DFT results

[TASK] Pb2Sn2Se2STe (Amm2): CBM effective mass = 0.27 m₀
[rev-vdW-DF2] monoclinic ordered Bi2Se0.25S1.25Te1.5 (Pm) (remark: doubtful: the gap is so narrow that the bands may be inverted): CBM effective mass = 0.15 m₀
[LDA] monoclinic Pb3SSeTe (C2/m) (remark: doubtful): CBM effective mass = 0.13 m₀
[r2SCAN+D3(BJ)] monoclinic ordered Al0.5Ga0.5Te0.25Se0.25S0.5 (Cm) (remark: doubtful): CBM effective mass = 0.41 m₀
[r2SCAN+SOC] monoclinic ordered CuCNTe0.5S0.5 (Pm): CBM effective mass = 0.50 m₀
[HSE06+D3(BJ)] monoclinic BiTe2 (C2/m), 2D sheet, thickness of 2 layers: CBM effective mass = 0.33 m₀
[PBEsol] monoclinic Zn2Cd3MgTe2Se4 (Cm): CBM effective mass = 0.09 m₀
[r²SCAN] orthorhombic ordered In0.8Ga0.2P0.6As0.4 (Imm2): CBM effective mass = 0.05 m₀